AlInSe3 [P6_3/mmc]; GGA-PBE; shear modulus (Hill average) 21.76 GPa; Young's modulus (Hill average) 58.17 GPa; elastic constant C11 82.57 GPa; elastic constant C12 59.91 GPa; elastic constant C13 33.05 GPa; elastic constant C33 117.2 GPa
In2CuSbS2 [I-4m2]; GGA-PBEsol; shear modulus (Hill average) 19.74 GPa; Young's modulus (Hill average) 53.32 GPa; elastic constant C11 98.60 GPa; elastic constant C12 35.97 GPa; elastic constant C13 50.20 GPa; elastic constant C33 68.37 GPa
Co6MoTa [P4/mmm]; PET-OMat-S (machine-learned potential); shear modulus (Hill average) 120.3 GPa; Young's modulus (Hill average) 305.6 GPa; elastic constant C11 404.6 GPa; elastic constant C12 87.22 GPa; elastic constant C13 171.2 GPa; elastic constant C33 325.7 GPa
VMoCSi [P3m1]; MACE-MPA-0 (machine-learned potential); shear modulus (Hill average) 73.88 GPa; Young's modulus (Hill average) 194.4 GPa; elastic constant C11 278.3 GPa; elastic constant C12 129.2 GPa; elastic constant C13 126.6 GPa; elastic constant C33 260.8 GPa
TlScS2 [P63/mmc]; SevenNet-0 (machine-learned potential); shear modulus (Hill average) 17.21 GPa; Young's modulus (Hill average) 45.44 GPa; elastic constant C11 66.30 GPa; elastic constant C12 25.23 GPa; elastic constant C13 27.75 GPa; elastic constant C33 89.40 GPa
Al3PAsSb [P3m1]; GGA-PBEsol; shear modulus (Hill average) 36.33 GPa; Young's modulus (Hill average) 92.45 GPa; elastic constant C11 121.9 GPa; elastic constant C12 42.31 GPa; elastic constant C13 36.57 GPa
AlIn2SbAs2 [P3m1]; MACE-MPA-0 (machine-learned potential); shear modulus (Hill average) 18.97 GPa; Young's modulus (Hill average) 50.15 GPa; elastic constant C11 77.07 GPa; elastic constant C12 33.80 GPa; elastic constant C13 28.32 GPa; elastic constant C33 87.37 GPa
In4AsSb3 [P-4m2]; PET-MAD-S 1.6 (machine-learned potential); shear modulus (Hill average) 22.41 GPa; Young's modulus (Hill average) 57.90 GPa; elastic constant C11 82.00 GPa; elastic constant C12 20.84 GPa; elastic constant C13 36.67 GPa; elastic constant C33 64.61 GPa
CaPb3 [Pm-3m]; GGA-PBEsol; shear modulus (Hill average) 18.88 GPa; Young's modulus (Hill average) 49.51 GPa; elastic constant C11 62.10 GPa; elastic constant C12 34.47 GPa; elastic constant C44 23.28 GPa; Drude plasma energy (mean over directions) 4.618 eV
Ni6FeMn [P4/mmm]; MACE-MPA-0 (machine-learned potential); shear modulus (Hill average) 99.39 GPa; Young's modulus (Hill average) 255.3 GPa; elastic constant C11 289.1 GPa; elastic constant C12 151.0 GPa; elastic constant C13 153.3 GPa; elastic constant C33 282.5 GPa
rhombohedral indium monoselenide; DFT-LDA; shear modulus (Hill average) 15.60 GPa; Young's modulus (Hill average) 39.76 GPa
Sn4S3Te [R-3m]; PET-OMAD-S (machine-learned potential); shear modulus (Hill average) 23.40 GPa; Young's modulus (Hill average) 61.21 GPa; elastic constant C11 84.08 GPa; elastic constant C12 27.64 GPa; elastic constant C13 47.06 GPa; elastic constant C33 66.19 GPa